Calculated properties

formula & case & functional & remark & result \\
\hline
4H-silicon carbide & Hf substitutional on Si, charge-state-specific ground-state geometry & r²SCAN & not checked against measurements & lowest principal elastic dipole moment at charge 0 (positive sign: defect expands the lattice) 10.5 eV; intermediate eigenvalue of the elastic dipole tensor in charge state 0 (positive for lattice expansion) 16.0 eV; largest eigenvalue of the defect force-dipole tensor at charge 0 (positive when the defect expands the lattice) 16.0 eV \\
baddeleyite-type hafnium oxide & In interstitial, in the lowest-energy configuration along its migration path & r²SCAN & a rival form or path lies close; not checked against measurements & lowest principal value of the force dipole tensor at defect charge q = +3, Fermi level at the top of the valence band (positive when it dilates the crystal) 6.1 eV; elastic dipole tensor, middle principal component, q = +3, E_F at VBM, positive if the defect expands the lattice 20.8 eV; highest principal component of the elastic dipole tensor, P_max (charge state +3, Fermi level at the valence band maximum, positive for expansion of the host) 29.4 eV \\